Simulation summary

Fe1 La1 P2 Ru1(100) surface [I-4m2], 3.9 Å thick film / HSE06 / magnetic moment per atom 0.59 Bohr magnetons per atom
Co1 Rh2 W1, (100) film, ~8 Å thick ({0001} of the parent hexagonal lattice), outermost Co replaced by Ir / LDA / magnetic moment per atom 0.11 Bohr magnetons per atom
Ni3 Pt1(10-10) surface [R-3m], 6.8 Å thick film / HSE06 / magnetic moment per atom 0.82 Bohr magnetons per atom
Co2 Fe3 Ge3 Ni1 [Amm2] / r²SCAN+rVV10 / magnetic moment per atom 1.02 Bohr magnetons per atom
Co2 Ni1 Pt6(010) surface [Fmmm], 16.8 Å thick film / r2SCAN / magnetic moment per atom 0.82 Bohr magnetons per atom
Nb1 O8 Ta1 Ti1 V1 [Pmm2] / PBEsol / magnetic moment per atom 0.21 Bohr magnetons per atom
CaRuO3 [R-3c], (11-20) surface, 8.2 Å film / r2SCAN / magnetic moment per atom 0.40 Bohr magnetons per atom
Co2 Se3(0001) surface [R-3c], 5.2 Å thick film / PBEsol+SOC / magnetic moment per atom 0.34 Bohr magnetons per atom